Calculated properties

We ran LC-ωPBE-D3(BJ)/SMD//B3LYP-D4 on attack by two HF(aq) on the SiN_x model cluster Si(OH)3-N(SiH3)2 with rupture of the Si–N bond (3 further explicit waters, etchant at 1 mol/L, its parts already together, associative path) (remark: this method missed its lab check; the change with temperature is unreliable; ωB97M-V's Si-N barriers are far below those from measured etch rates) and found that its log10 of the reaction rate per bond in 1/s from the Eyring equation at 80 °C with the preassociated etchant complex at 1 M is 1.6.

When the reaction hfac* → CHC(CF3)O* + CF3CO* on Ir(211) (hfac: hexafluoroacetylacetonate) is calculated with rev-vdW-DF2, the length of the breaking C-C bond at the TS is 2.08 Å, the transition-state imaginary-mode wavenumber with immobile slab atoms, sign dropped is 203 cm⁻¹, the transition-state net Bader charge of the adsorbate is -0.88 e and the E_ZPE(TS) − E_ZPE(IS) is -0.05 eV.

We ran rev-vdW-DF2 on Si3H8 adsorbed on Si-terminated hexagonal MoSi2(10-11) (remark: this method missed its lab check) and found that its chemisorption or physisorption energy (negative if bound) is -0.52 eV and its formation energy referenced to gas-phase SiH4 and H2 is -0.36 eV.

When an isolated pair of neutral Mn and Xe atoms (lowest electronic state found, spin-unrestricted) is calculated with scalar-relativistic r²SCAN, the N↑ − N↓ at 1.3 Å separation is 3, the N↑ − N↓ at 1.4 Å separation is 3, the N↑ − N↓ at 1.5 Å separation is 3, the N↑ − N↓ at 1.6 Å separation is 3, the N↑ − N↓ at 1.8 Å separation is 5 and the N↑ − N↓ at 2 Å separation is 5.

When a C atom (bonded to H, 2 C and Sc; one of 15 alike) of gaseous tris(cyclopentadienyl)scandium (ScCp3) (isolated molecule) is calculated with PBEsol ΔSCF on r²SCAN+rVV10 geometries (remark: its lab check passed, but lacked some of these elements), the C 1s photoelectron peak position on a vacuum-referenced binding-energy scale calibrated with one experimental line is 289.69 eV and the ΔBE(C 1s) vs. gas-phase CH4 (reference C bonded to 4 H) is -1.15 eV.

When a Ga-site vacancy in cubic gallium monoarsenide (charge -1, spin 1, about C3v symmetry) is calculated with HSE (remark: probably depends on the cell's size), the combined contribution of all arsenic atoms to the net spin magnetisation is 1.73 electrons and the combined contribution of all gallium atoms to the net spin magnetisation is 0.27 electrons.

When the gas-phase dissociation Si(nBu)F3⁺ → SiF3⁺ + nBu is calculated with ωB97M-V//ωB97X-D3(BJ) (remark: not checked against measurements), the dissociation energy (T = 0 K) is 3.03 eV.

We ran transition-state theory on r²SCAN+rVV10 on tetrakis(ethylmethylamido)hafnium adsorbed on clean (111) facet of Cu (1.48 nm² cell, gas at 10 Pa) and found that its base-10 logarithm of the equilibrium fractional coverage of the intact adsorbate at 250 °C, without reactions is -0.2.